Simulation summary

Crystal; Space group; Case; Functional; Calculated band gap [eV]; experimental value
Cu3N (tricopper nitride); Pm-3m; +2.4% biaxial strain in the (110) plane, other dimensions held; MS-B86bl; 0.30; unstrained Cu3N (Pm-3m): band gap 1.75 eV
Zr2InScB4; Cmmm; -; HISS; 0.00; -